InCa$_{2}$SbO$_{6}$ (C2/m, monoclinic), +0.8% biaxial strain parallel to (100)
functional: DFT (r2SCAN)
energy relative to the unstrained cell: 1.564 meV/atom
mean in-plane stress, positive in tension: 2.459 GPa

Be$_{2}$SSe (P$\bar{4}$m2, tetragonal), +1.6% [110] uniaxial strain
functional: PBEsol+D3(BJ)
energy relative to the unstrained cell: 1.291 meV/atom
uniaxial stress, positive in tension: 1.821 GPa

beta-cristobalite SiO$_{2}$ (I$\bar{4}$2d, tetragonal), -1% [110] uniaxial strain
functional: non-SCC DFTB (tight binding)
energy relative to the unstrained cell: 0.210 meV/atom
uniaxial stress, positive in tension: -0.476 GPa

Al$_{2}$InNAs$_{2}$ (P3m1, trigonal), +3% biaxial strain parallel to (0001)
functional: DFT (r2SCAN)
energy relative to the unstrained cell: 19.66 meV/atom
mean in-plane stress, positive in tension: 5.020 GPa

NiAs-type BaO (P6$_{3}$/mmc, hexagonal), -1% biaxial strain parallel to (10$\bar{1}$0)
functional: PET-OMAD-S+D3(BJ) (machine-learned potential)
energy relative to the unstrained cell: 1.613 meV/atom
mean in-plane stress, positive in tension: -1.310 GPa

ZnS (P63mc), +1% biaxial strain in the (0001) plane
functional: r²SCAN+D3(BJ)
energy relative to the unstrained cell: 1.966 meV/atom
mean in-plane stress, positive in tension: 1.614 GPa

Ag$_{2}$Au intermetallic (I4/mmm, tetragonal), +2% biaxial strain parallel to (001)
functional: EAM (force field)
energy relative to the unstrained cell: 3.562 meV/atom
mean in-plane stress, positive in tension: 1.578 GPa

AlP (P42/mnm), -3% biaxial strain in the (100) plane
functional: SG4
energy relative to the unstrained cell: 8.344 meV/atom
mean in-plane stress, positive in tension: -2.080 GPa

SnSiO4 (I-4), -2.4% uniaxial strain along [100]
functional: PET-OMat-S (machine-learned potential)
energy relative to the unstrained cell: 1.186 meV/atom
uniaxial stress, positive in tension: -0.851 GPa

rock-salt ScS (Fm$\bar{3}$m, cubic), under uniaxial strain of -2.25% in the [001] direction, other dimensions fixed
functional: PET-MAD-S 1.6 (machine-learned potential)
energy relative to the unstrained cell: 7.358 meV/atom
uniaxial stress, positive in tension: -6.198 GPa

Ce$_{2}$N$_{2}$Se (P$\bar{3}$m1, trigonal), -3% biaxial strain parallel to (0001)
functional: PET-OMat-S (machine-learned potential)
energy relative to the unstrained cell: 23.30 meV/atom
mean in-plane stress, positive in tension: -6.998 GPa

Sn2GeSi (Pmm2), -2.25% uniaxial strain along [010], other dimensions held
functional: GFN1-xTB (tight binding)
energy relative to the unstrained cell: 4.570 meV/atom
uniaxial stress, positive in tension: -2.412 GPa

Cd$_{5}$STe$_{4}$ (I$\bar{4}$, tetragonal), [001], [110] shear strain component = +3.38%
functional: AM05
energy relative to the unstrained cell: 2.308 meV/atom
shear stress: 0.684 GPa

Pt$_{2}$RbKCs$_{2}$C$_{4}$ (Cm, monoclinic), -3% biaxial (010) strain at constant perpendicular cell length
functional: DFT (r2SCAN)
energy relative to the unstrained cell: 29.73 meV/atom
mean in-plane stress, positive in tension: -6.219 GPa

indium aluminum chloride InAlCl$_{6}$ (C2, monoclinic), +0.5% biaxial strain parallel to (001)
functional: BEEF-vdW
energy relative to the unstrained cell: 0.141 meV/atom
mean in-plane stress, positive in tension: 0.351 GPa

cubic perovskite CsCaBr3 (Pm-3m), -0.5% uniaxial strain along [001]
functional: DFT (PBEsol)
energy relative to the unstrained cell: 0.162 meV/atom
uniaxial stress, positive in tension: -0.244 GPa